Pr2BiO2 in I4/mmm | DFT-r2SCAN | compression modulus: 67 GPa
Cu2SiS3(010) (Cc)/ScF3(110) (Pm-3m) | r2SCAN+rVV10 with HSE06 band edges | barrier height for holes going from Cu2SiS3 to ScF3: 6.22 eV | barrier height for electrons going from ScF3 to Cu2SiS3: -0.0662 eV